DFT results

- In3Ga2As5 (Imm2): HSE06 hybrid DFT calculated band gap 0.58 eV
- Ga3NP2 (Imm2), +1.6% biaxial strain in the (001) plane, other dimensions held: MS-PBEl calculated smallest direct gap 0.498 eV
- C1 Ga2 O1 (R-3m), in the Al<sub>2</sub>CO lattice: r2SCAN meta-GGA (remark: without LO-TO splitting) top optical phonon 766 cm-1
- Ba3 O7 Sn2 (Cmmm): r2SCAN+rVV10 volume 15.4 Å³/atom
- ScVF6 (Fm-3m): rSCAN (remark: doubtful: it includes the strain energy of another functional's geometry) energy of mixing from VF3 and ScF3 in the Pm-3m structure 22.59 meV/atom
- ordered Sc<sub>0.25</sub>Ga<sub>0.25</sub>Al<sub>0.5</sub>N (R3m), (0001) in-plane biaxial strain of +1.5%: r2SCAN meta-GGA energy relative to the unstrained cell 6.314 meV/atom, mean in-plane stress, positive in tension 5.844 GPa
- Cr3Si-type Nb<sub>3</sub>Rh, (111) in-plane biaxial strain of -1%: r2SCAN meta-GGA lowest optical phonon at the zone centre (negative if imaginary) 109.3 cm⁻¹
- Br2 Cl4 Cs2 Se1 (I4/mmm), (001) in-plane biaxial strain of -1.5%: PET-OMat-S (machine-learned potential) energy relative to the unstrained cell 0.825 meV/atom, mean in-plane stress, positive in tension -0.255 GPa
- Mg2Y3In (P-3m1): PET-OMAD-S (machine-learned potential) (remark: without LO-TO splitting) top optical phonon 221 cm-1
- C3 Nb1 Ti1 W1 (P3m1): HISS density of states within about 0.2 eV of the Fermi level 0.254 states/eV per atom, shear modulus (Hill average) 245.8 GPa, Young's modulus (Hill average) 598.7 GPa, elastic constant C11 677.6 GPa, elastic constant C12 177.6 GPa, elastic constant C13 209.2 GPa
- MnP-type vanadium(II) sulfide, +1.5% [001]/[100] shear strain: r2SCAN meta-GGA lowest optical phonon at the zone centre (negative if imaginary) 120.4 cm⁻¹
- ordered Ba<sub>1.5</sub>Sr<sub>0.5</sub>SiS<sub>4</sub> (C2): HSE06 hybrid DFT energy of formation -1.75 eV/atom
- Cu1 Ta1 (Pnma): rev-vdW-DF2 density of states within about 0.2 eV of the Fermi level 0.828 states/eV per atom
- As1 Rb1 S2 (Cc): HSE06 hybrid DFT calculated smallest direct gap 2.853 eV
- HgHfI6 (R-3): DFT (PBEsol) mean electron mass 1.11 m_e
- Ag2 As4 Ba3 Cd2 (P-3m1): DFT (PBEsol) lowest optical phonon at the zone centre (negative if imaginary) 33.42 cm⁻¹
- ordered In<sub>0.5</sub>Al<sub>0.5</sub>P<sub>0.75</sub>As<sub>0.25</sub> (Cmm2): r2SCAN+SOC calculated band gap 1.60 eV
- N3 W1 Y1 (P2<sub>1</sub>/m): r2SCAN meta-GGA lattice constant a 5.718 Å, lattice constant b 3.631 Å, lattice constant c 7.922 Å, density 6.681 g/cm³, mean distance to the nearest neighbour 1.968 Å, β of the conventional cell 107.9 °
- Cu3 Mo1 (Pmmn), in the MoNi<sub>3</sub> lattice: PBEsol+DMFT largest lasting moment of a d shell in the paramagnet 0.455 μB, largest instantaneous moment of a d shell 1.895 μB, mass enhancement of the quasiparticles 1.305
- I5 Li1 Sn2 (C2), +2% [100] uniaxial strain: HSE12s+SOC calculated smallest direct gap 1.763 eV
- ordered Ti<sub>0.2</sub>Hf<sub>0.8</sub> (R-3m): DFT (PBEsol) resistivity times mean free path, ρλ (in the basal plane) 7.446 10⁻¹⁶ Ω m², resistivity times mean free path, ρλ (along c) 7.380 10⁻¹⁶ Ω m²
- ordered Sc<sub>0.2</sub>Ga<sub>0.6</sub>In<sub>0.2</sub>N (Imm2): SevenNet-0 (machine-learned potential) volume 11.0 Å³/atom
- V2In (I4/mmm), +3% uniaxial strain along [001], other dimensions held: r2SCAN meta-GGA resistivity from phonons at 300 K (in the basal plane) 12.66 μΩ cm, resistivity from phonons at 300 K (along c) 86.26 μΩ cm, electron-phonon coupling constant λ 0.286, electrons' mean free path at 300 K 7.132 nm
- Ca1 H6 Mg2 (P4/mmm), (110) in-plane biaxial strain of +1.6%: DFT-LDA energy relative to the unstrained cell 1.832 meV/atom, mean in-plane stress, positive in tension 1.756 GPa
- As1 Cu1 In2 Se2 (I-4m2), (001) in-plane biaxial strain of -1.5%: r2SCAN meta-GGA lattice constant a 4.148 Å, lattice constant c 17.85 Å, density 5.688 g/cm³, mean distance to the nearest neighbour 2.520 Å, shortest distance from In to its first shell of neighbours 2.610 Å, longest distance from In to its first shell of neighbours 2.628 Å
- Br2 Sr2 Te1 (R-3m), +2.25% [0001] uniaxial strain: rev-vdW-DF2 volume 37.7 Å³/atom
- Au2 Nb2 W1 (I4/mmm): r2SCAN-L volume 17.4 Å³/atom
- Al2 Cu3 Mo3 (P-4m2): PET-OMat-S (machine-learned potential) volume 14.1 Å³/atom
- Al4 Co6 Cu1 Ru1 (I4mm): PBEsol+SOC net moment 0.57 μB/atom
- Ga2 Ti3 (R-3m): DFT (PBEsol) elastic constant C13 69.79 GPa, elastic constant C33 209.2 GPa, elastic constant C44 74.02 GPa, largest spin moment on one atom 0.338 μB, Poisson's ratio (Hill average) 0.325, longitudinal speed of sound in a polycrystal 5.667 km/s
- In2 Pt1 Zn1 (P6<sub>3</sub>/mmc): DFT (PBEsol) (remark: without LO-TO splitting) top optical phonon 176 cm-1
- ordered Cs<sub>2</sub>ZnSn<sub>0.5</sub>Si<sub>0.5</sub> (Amm2): HISS longitudinal speed of sound in a polycrystal 2.166 km/s, transverse speed of sound in a polycrystal 1.068 km/s, elastic Debye temperature 103.1 K